| Compound | Space group | System | Theory | Result |
|---|---|---|---|---|
| Hg2TiI6 | P-1 | compare: mixture | LDA against the same mixture | energy in LDA above the mixture of its competing phases 52 meV per atom |
| V6ReSb | Pm-3 | - | r2SCAN | volume 14.3 Å³/atom |